Calculated properties

According to r2SCAN meta-GGA, HfNi₁₀ZnGa₈ in I4/m has an E_f of -0.37 eV per atom. According to r2SCAN+rVV10, La₃GeC(310) surface in Pm3̄m has a work function Φ of 2.51 eV. At the r2SCAN meta-GGA level, Sr₂₉La₂O₃₂(105) surface in I4/mmm shows a surface formation energy of 0.91 J/m2. According to r2SCAN meta-GGA, CaY3BiSi3O13 in P-3 has a modulus of rigidity of 52 GPa and a Young's modulus of 137 GPa. According to r2SCAN+rVV10, Cr₉Te₁₆ in P3̄m1 has an exfoliation energy of 28.6 meV Å⁻² and a non-dispersion part of the exfoliation energy of 10.7 meV Å⁻². According to HSE06 hybrid DFT, In₂AlBAs₄ in I4̄ has an E_f of -0.25 eV per atom. According to r2SCAN meta-GGA, Cu₂Zn₃Ga₂ in Ibam has a volume of 14.1 Å^3/atom. At the r2SCAN meta-GGA level, BiPaO₄ in I4₁/amd shows an E_f of -2.83 eV per atom. According to the study of adsorption in HSE06+D4 (starting from r2SCAN's structures), K₂HfSi₃O₉(101̄0) surface in P6₃/m (slab: large) has a HSE06-D4 adsorption energy of OH of 1.16 eV. According to r2SCAN meta-GGA, Sb₂SiO₅ in Cmc2₁ has a conduction-band density of states effective mass of 0.51 m_e, a density of states effective mass of holes mdh of 5.19 m_e, a smallest splitting between the lowest and next conduction bands near the conduction band minimum of 0.28 eV, an electron effective mass in the lightest direction of 0.41 m_e, a largest principal value of the conduction-band effective mass tensor of 0.61 m_e and a splitting between the spin-up and spin-down conduction band minima of 0.00 eV. According to r2SCAN meta-GGA, lutetium sesquitelluride in R3̄m has a calculated electronic band gap of 1.39 eV. At the r2SCAN+rVV10 level, CuHgBeAlTe₄(100) surface in I4̄ shows a surface formation energy of 0.65 J/m2. According to r2SCAN+rVV10, TaMo₃Se₂S₆ in Pmm2 has an E_f of -0.98 eV per atom. At the HSE06 hybrid DFT level, LaWN3 in Pca21 shows a volume of 12.8 Å^3/atom. According to r2SCAN meta-GGA, a dilute O solute in Sc2Hf4Ta2C7 in R-3m has a C-site substitutional solution enthalpy of O of -6.04 eV, an E_sol(O_C) at the solubility limit of 0.71 eV and a misfit volume of substitutional oxygen on the carbon sublattice of -0.7 Å^3. According to optB86b-vdW, NaLiMgTe₂ in P3m1 has a volume of 27.9 Å^3/atom.